Calculated properties

FE Hf₀.₅Zr₀.₅O₂(001) (Pca2_1) between Si-terminated CoSi₂(001) plates with no voltage across them (8-cation-layer single-domain film, chemically ordered alloy, fluorite-type CoSi₂ electrodes strained to match it, atomically abrupt interfaces, cubic fluorite as the polarization reference) was studied in PBEsol on r2SCAN+rVV10 geometries (remark: the same calculation in r2SCAN+rVV10 missed its lab check; the electrode is strained by up to 5.1%; includes any change in the interface's bonding), where its change in electron barrier height on polarisation reversal (pointing away from the electrode minus towards it) equals 0.02 eV.
Zn2SnO4 (P4122) with Mo on 6.25% of the Zn sites (1.5×10²¹ cm⁻³) (periodic array of neutral dopants, site beside 6 O, at the undoped r2SCAN lattice, no spin-orbit coupling) was studied in r2SCAN (remark: not checked against measurements), where its EF − EC equals 1.329 eV.
Al(C₂H₅)(dmap)* → Al(C₂H₅)* + dmap* over the Al-terminated Ni₂Al₃(10-11) slab (dmap: 1-dimethylamino-2-propoxide) was studied in harmonic transition-state theory on r2SCAN+rVV10//rev-vdW-DF2 (remark: the same calculation in rev-vdW-DF2 missed its lab check on barriers; DFT didn't follow the whole path), where its log10 of the forward rate coefficient in s⁻¹ at 200 °C equals 3.3, its log10 of the forward rate coefficient in s⁻¹ at 300 °C equals 5.0, its log10 of the forward rate coefficient in s⁻¹ at 400 °C equals 6.2 and its base-10 logarithm of the per-site reverse rate constant in s⁻¹ at 300 °C and unit coverages equals 3.1.
diffusion of the pair of substitutional S and a vacancy on Al sites along the Σ3 (112)[1-10] symmetric tilt grain boundary in CsCl-type RuAl was studied in PBEsol (remark: not checked against measurements; the defect's lowest form includes an antisite, and might come apart; not relaxed in its magnetic state; a lower path may exist), where its lowest-direction migration energy relative to bulk equals -0.58 eV and its migration barrier in the easiest direction minus the bulk's, plus the segregation energy equals -1.11 eV.
Pmc21 MgZnO₂ doped with 2.6×10^21 cm^-3 Ga on Mg sites (12.5% substitution) (chemically ordered alloy, periodic neutral impurities, r2SCAN lattice of the undoped host, spin-orbit coupling neglected) was studied in HSE06 on r2SCAN geometries (remark: not checked against measurements), where its electron–dopant scattering potential (rms matrix element × cell volume) for states 0.96 Å⁻¹ apart and 1.88 eV from the band edge equals 59 eV Å³.
Within r2SCAN, a B-for-Mg substitution neighboring a B-for-Mg substitution in B1 magnesia (Ci-symmetric center with net charge +2) is found to have a ⟨d(B–O)⟩ over 3 neighbours of the defect's second B atom of 1.404 Å, an interatomic distance d_B–O averaged over 3 O atoms adjacent to one member of the defect's B pair of 1.404 Å and a net integrated spin magnetization of 0 μ_B.
the reaction Hf(CH3)2(Cp)* → Hf(CH3)2* + (Cp)* on Si-terminated HfSi(210) (axes b < c < a) was studied in RPBE//rev-vdW-DF2 (remark: DFT didn't follow the whole path), where its Ea from the adsorbed reactant equals 1.36 eV.
A Ga atom (bonded to 4 O; 3.52 Å from the defect) at an O vacancy (charge +2; the missing O was bonded to 1 Ga and 2 Zn; nearest metals Ga at 2.2 Å, Zn at 2.4 Å, Zn at 2.6 Å, Ga at 3.2 Å and Ga at 3.5 Å) in a-InGaZnO (In:Ga:Zn = 1:4:1) was studied in HSE06 on r2SCAN geometries (remark: such values missed their lab check; a learned potential made the glass; includes a lasting rearrangement of the glass), where its NQCC C_Q for Ga-71 equals -19.6 MHz.
Within HSE06, a H interstitial defect in galena (lead sulphide) (remark: spin-orbit coupling matters here, and is left out; a charge may not be stable; this method missed its lab check) is found to have a transition level ε(+/−) measured from the VBM of 0.73 eV and a transition level ε(+/−) measured down from the CBM of 0.08 eV.
Within r2SCAN, an O atom (bonded to 3 In; 2.94 Å from the defect) at an O vacancy with one H 3.9 Å away (charge +1; as H on metal; the missing O was bonded to 1 In and 3 Zn; the metals nearest to the vacant site are Zn at 2.0 Å, Zn at 2.1 Å, Zn at 2.4 Å, In at 2.5 Å and In at 3.0 Å) in a-InGaZnO (In:Ga:Zn = 3:1:1) (remark: not checked against measurements; a learned potential made the glass; without the cell's charged background, about 0.2 eV higher per unit of positive charge; with the core hole its sign may differ) is found to have an initial-state O 1s core-level shift (CLS) from the mean O binding energy in the defect-free film of -0.37 eV and a defect-induced initial-state shift in the O 1s binding energy of the same atom of -0.10 eV.
An Au interstitial defect in fluorite cerium(IV) oxide was studied in r2SCAN (remark: this charge state isn't settled), where its gold Bader net charge at a total defect charge of 0 equals 0.43 e.
Within r2SCAN+rVV10, N-covered W(110) at a coverage of 4.7 N atoms/nm², starting from the clean surface (lateral cell area of 0.85 nm²) (remark: from a provisional projection) is found to have a mean ICOHP of the intact W–W back bonds before modification, for surface W bonded to 1 N of the added atoms of -2.60 eV and an ICOHP_avg,after of retained W–W back bonds for surface W coordinated by 1 added N of -2.33 eV.
The ligand transfer O* + CH3COCl → O-CO(CH3)* + Cl*, which hands Cl to a top Mo atom (originally bonded to 6 O) on clean α-MoO₃(010) (lateral cell area of 1.29 nm²) was studied in rev-vdW-DF2//r2SCAN+rVV10 (remark: not checked against measurements; the slab may be too thin), where its Ea from the adsorbed state equals 1.25 eV, its transition-state energy relative to the separated reactants equals 0.96 eV, its energy barrier for the back reaction equals 0.57 eV and its overall barrier (largest rise from any state to a later one) equals 1.25 eV.
a single Ti adatom at a B step (with a triangular microfacet) of Ti(0001) was studied in PBEsol (remark: functionals disagree on its spin), where its nearest-neighbor Ti distance at the step foot equals 2.39 Å and its magnitude of the Hirshfeld-partitioned spin moment at the step foot equals 0.02 μ_B.
Within DD-PBE0 on HSE06 geometries, a N-for-O substitution neighboring a Cu interstitial defect in corundum (aluminium oxide) (+3 charge state, S = 3/2, symmetry close to C1) is found to have a sum of Al atomic spin populations of 0.02 electrons, a sum of Cu atomic spin populations of 0.98 electrons, a sum of N atomic spin populations of 1.09 electrons and a sum of O atomic spin populations of 0.92 electrons.
The reaction SiH3* → SiH2* + H* (decomposition of an adsorbed fragment; the group's H moves to a surface C atom that is bonded to its site) at the two atoms of one dimer (C-SiH3 and bare C) on diamond(001)-2×1 with H on all other surface sites (1.01 nm² slab cell) was studied in transition-state theory on rev-vdW-DF2//r2SCAN+rVV10 (remark: r2SCAN+rVV10 missed its lab check on barriers), where its common logarithm of the reaction rate constant over the barrier (s⁻¹) at T = 700 °C equals 8.9, its common logarithm of the reaction rate constant over the barrier (s⁻¹) at T = 900 °C equals 9.6 and its common logarithm of the reaction rate constant over the barrier (s⁻¹) at T = 1100 °C equals 10.0.